Calculated properties

MS2 predicts that Ca3Pb [Pm-3m, #221] (remark: doubtful: the average over energy may be far from the value at the Fermi level itself, and can even change the other way) has a density of states within about 0.2 eV of the Fermi level of 0.365 states/eV per atom and a mean Fermi velocity of 1.532 10⁵ m/s. RPBE predicts that ordered NiGe0.25Si0.75 [Pm, #6] has a density of states within about 0.2 eV of the Fermi level of 0.299 states/eV per atom. PBE+D3(BJ) predicts that P5Br2 [R-3m, #166] (keeping the P5I2 lattice) has a density of states within about 0.2 eV of the Fermi level of 0.570 states/eV per atom. revPBE predicts that PtPdGeSi [Pmn2_1, #31] (keeping the PtNiGeSi lattice) has a density of states within about 0.2 eV of the Fermi level of 0.208 states/eV per atom. rev-vdW-DF2 predicts that WNbMo2 [Imm2, #44] has a density of states within about 0.2 eV of the Fermi level of 0.476 states/eV per atom and a mean Fermi velocity of 7.596 10⁵ m/s. GGA-PBEsol predicts that body-centered cubic elemental tantalum has a density of states within about 0.2 eV of the Fermi level of 1.294 states/eV per atom and a mean Fermi velocity of 6.172 10⁵ m/s. GGA-PBE predicts that ScTiCN [R3m, #160] has a density of states within about 0.2 eV of the Fermi level of 0.111 states/eV per atom. GGA-PBE predicts that ordered K0.5Rb0.5CuF3 [Fm-3m, #225] has a density of states within about 0.2 eV of the Fermi level of 0.359 states/eV per atom, a shear modulus (Hill average) of 31.79 GPa, a Young's modulus (Hill average) of 82.98 GPa, an elastic constant C11 of 107.9 GPa, an elastic constant C12 of 52.50 GPa and an elastic constant C44 of 34.85 GPa. GGA-PBE predicts that Li2Cd2NAs [R3m, #160] has a density of states within about 0.2 eV of the Fermi level of 0.100 states/eV per atom. PBEsol+SOC predicts that a sheet of HfTaSe4 (+3% biaxial strain in its plane) has a density of states within about 0.2 eV of the Fermi level of 0.456 states/eV per atom. PW91 gives ordered PtGe0.5Si0.5 [Pmc2_1, #26] ([100], [001] shear strain component = +0.75%) a density of states within about 0.2 eV of the Fermi level of 0.246 states/eV per atom. WC gives Pt6ZnSi [P4/mmm] a density of states within about 0.2 eV of the Fermi level of 0.642 states/eV per atom. GGA-PBE gives ordered LiTa0.5Nb0.5Se3 [P4/m, #83] (under an applied pressure of 6 GPa) a density of states within about 0.2 eV of the Fermi level of 0.258 states/eV per atom. LDA gives ordered Hf0.5Zr0.5N [C2/m, #12] a density of states within about 0.2 eV of the Fermi level of 0.315 states/eV per atom. GGA-PBE predicts that ordered NbAs0.25P0.75 [Cm, #8] (biaxial ε∥ = +1%, (001) plane) (remark: doubtful) has a density of states within about 0.2 eV of the Fermi level of 0.159 states/eV per atom. optB88-vdW predicts that Fe2Co2N [P4/mmm, #123] (under an applied pressure of 7.5 GPa) has a density of states within about 0.2 eV of the Fermi level of 1.008 states/eV per atom, a spin polarisation near the Fermi level of -21.30 % and a largest spin moment on one atom of 2.179 μB.